1. amorphous InGaZnO4 of low density (4.75 g/cm³), H atom (neighbours In at 1.79 Å (which has 4 O), In at 2.13 Å (5 O); nearest O at 2.63 and 2.78 Å) at an O vacancy holding two H (charge 0; as two H on metals; the missing O was bonded to 2 In, 1 Ga and 1 Zn; nearest metals In at 2.0 Å, Ga at 2.3 Å, In at 2.5 Å, Zn at 2.5 Å and Zn at 3.4 Å): LAK on r²SCAN geometries (remark: such values missed their lab check, which had only other elements; a learned potential made the glass) C_Q(²H) 0.060 MHz, asymmetry η$_{Q}$ of the quadrupole coupling tensor 0.25